DFT results

tetragonal Sr₂CaGeN [#123] by r2SCAN+rVV10 -> single-crystal elastic constant C11 98.7 GPa, single-crystal elastic constant C12 18.5 GPa, single-crystal elastic constant C13 32.7 GPa, single-crystal elastic constant C33 108 GPa, single-crystal elastic constant C44 40.3 GPa, single-crystal elastic constant C66 29.7 GPa
monoclinic Ca₂Rh₂ZnSn₃ [#8] by r²SCAN -> single-crystal elastic constant C11 92.9 GPa, single-crystal elastic constant C12 42.8 GPa, single-crystal elastic constant C13 41.2 GPa, single-crystal elastic constant C22 141 GPa, single-crystal elastic constant C23 78.5 GPa, single-crystal elastic constant C33 101 GPa
V2NiPd3 [Pmm2] by r²SCAN -> single-crystal elastic constant C44 117 GPa, single-crystal elastic constant C55 45.0 GPa, single-crystal elastic constant C66 116 GPa
monoclinic Ag₅F₈ [#12] by r²SCAN -> single-crystal elastic constant C11 32.5 GPa, single-crystal elastic constant C12 21.7 GPa, single-crystal elastic constant C13 19.8 GPa, single-crystal elastic constant C22 144 GPa, single-crystal elastic constant C23 27.9 GPa, single-crystal elastic constant C33 37.5 GPa
trigonal Cu₂ScGaO₄ [#164] by r²SCAN -> single-crystal elastic constant C11 227 GPa, single-crystal elastic constant C12 84.8 GPa, single-crystal elastic constant C13 107 GPa, single-crystal elastic constant C33 450 GPa, single-crystal elastic constant C44 25.4 GPa, single-crystal elastic constant C14 -3.4 GPa
C9H9NO3S [P-1] by r2SCAN+rVV10 -> single-crystal elastic constant C44 11.4 GPa, single-crystal elastic constant C55 3.9 GPa, single-crystal elastic constant C66 7.5 GPa, single-crystal elastic constant C14 -1.8 GPa, single-crystal elastic constant C15 -0.2 GPa, single-crystal elastic constant C16 0.6 GPa
tetragonal NbRuRhGe [#119] by r²SCAN -> single-crystal elastic constant C11 292 GPa, single-crystal elastic constant C12 246 GPa, single-crystal elastic constant C13 185 GPa, single-crystal elastic constant C33 369 GPa, single-crystal elastic constant C44 54.3 GPa, single-crystal elastic constant C66 161 GPa
trigonal SrPd(PO₄)₂ [#147] by r²SCAN -> single-crystal elastic constant C11 141 GPa, single-crystal elastic constant C12 31.5 GPa, single-crystal elastic constant C13 44.8 GPa, single-crystal elastic constant C33 90.9 GPa, single-crystal elastic constant C44 52.8 GPa, single-crystal elastic constant C14 11.5 GPa
PdC6N4H8Cl2 [P-1] by r2SCAN+rVV10 -> single-crystal elastic constant C24 -3.5 GPa, single-crystal elastic constant C25 -3.9 GPa, single-crystal elastic constant C26 -1.7 GPa, single-crystal elastic constant C34 1.5 GPa, single-crystal elastic constant C35 4.8 GPa, single-crystal elastic constant C36 2.8 GPa
triclinic C₇H₇Ag₂BrO₈S [#2] by r2SCAN+rVV10 -> single-crystal elastic constant C11 58.5 GPa, single-crystal elastic constant C12 22.1 GPa, single-crystal elastic constant C13 29.8 GPa, single-crystal elastic constant C22 53.7 GPa, single-crystal elastic constant C23 17.4 GPa, single-crystal elastic constant C33 33.9 GPa
BaEr2NiO5 [Immm] by r2SCAN+U -> single-crystal elastic constant C44 65.2 GPa, single-crystal elastic constant C55 108 GPa, single-crystal elastic constant C66 48.9 GPa
SrPd2SbAs [I4/mmm] by r²SCAN -> single-crystal elastic constant C11 121 GPa, single-crystal elastic constant C12 65.1 GPa, single-crystal elastic constant C13 66.3 GPa, single-crystal elastic constant C33 148 GPa, single-crystal elastic constant C44 34.3 GPa, single-crystal elastic constant C66 24.1 GPa
triclinic MnTa₂F₁₂ [#2] by r2SCAN+U+rVV10 -> single-crystal elastic constant C45 0.1 GPa, single-crystal elastic constant C46 0.2 GPa, single-crystal elastic constant C56 -4.8 GPa
triclinic C₂H₈N₄O₄Se [#2] by r2SCAN+rVV10 -> single-crystal elastic constant C44 11.9 GPa, single-crystal elastic constant C55 16.3 GPa, single-crystal elastic constant C66 6.3 GPa, single-crystal elastic constant C14 -14.1 GPa, single-crystal elastic constant C15 -6.2 GPa, single-crystal elastic constant C16 2.1 GPa
tetragonal Ag₄AlSn [#123] by r²SCAN -> single-crystal elastic constant C11 106 GPa, single-crystal elastic constant C12 78.4 GPa, single-crystal elastic constant C13 84.2 GPa, single-crystal elastic constant C33 95.9 GPa, single-crystal elastic constant C44 16.9 GPa, single-crystal elastic constant C66 38.2 GPa
monoclinic MnV₂Se₄ [#12] by r²SCAN -> single-crystal elastic constant C11 112 GPa, single-crystal elastic constant C12 32.0 GPa, single-crystal elastic constant C13 35.8 GPa, single-crystal elastic constant C22 135 GPa, single-crystal elastic constant C23 45.0 GPa, single-crystal elastic constant C33 121 GPa
orthorhombic La₄AlSn₃ [#25] by r²SCAN -> single-crystal elastic constant C44 27.1 GPa, single-crystal elastic constant C55 19.4 GPa, single-crystal elastic constant C66 61.1 GPa
triclinic CdC₂O₄·3H₂O [#2] by r2SCAN+rVV10 -> single-crystal elastic constant C44 13.1 GPa, single-crystal elastic constant C55 16.9 GPa, single-crystal elastic constant C66 10.7 GPa, single-crystal elastic constant C14 -5.4 GPa, single-crystal elastic constant C15 1.8 GPa, single-crystal elastic constant C16 -2.3 GPa
triclinic C₂₁H₁₈O₇ [#1] by r2SCAN+rVV10 -> single-crystal elastic constant C45 2.1 GPa, single-crystal elastic constant C46 1.4 GPa, single-crystal elastic constant C56 2.1 GPa
triclinic Ca₂TaVO₆ [#2] by r2SCAN+U -> single-crystal elastic constant C24 15.5 GPa, single-crystal elastic constant C25 -10.3 GPa, single-crystal elastic constant C26 0.7 GPa, single-crystal elastic constant C34 6.6 GPa, single-crystal elastic constant C35 -3.5 GPa, single-crystal elastic constant C36 -18.1 GPa
orthorhombic Co₄Al₃Ge [#47] by r²SCAN -> single-crystal elastic constant C11 284 GPa, single-crystal elastic constant C12 130 GPa, single-crystal elastic constant C13 133 GPa, single-crystal elastic constant C22 348 GPa, single-crystal elastic constant C23 83.6 GPa, single-crystal elastic constant C33 351 GPa
monoclinic Hf₂ZrO [#9] by r²SCAN -> single-crystal elastic constant C46 -15.8 GPa
monoclinic PZO [#14] by r²SCAN -> single-crystal elastic constant C11 109 GPa, single-crystal elastic constant C12 63.9 GPa, single-crystal elastic constant C13 75.2 GPa, single-crystal elastic constant C22 182 GPa, single-crystal elastic constant C23 54.5 GPa, single-crystal elastic constant C33 166 GPa
Fe3Ir [P4/mmm] by r²SCAN -> single-crystal elastic constant C11 315 GPa, single-crystal elastic constant C12 167 GPa, single-crystal elastic constant C13 172 GPa, single-crystal elastic constant C33 307 GPa, single-crystal elastic constant C44 119 GPa, single-crystal elastic constant C66 133 GPa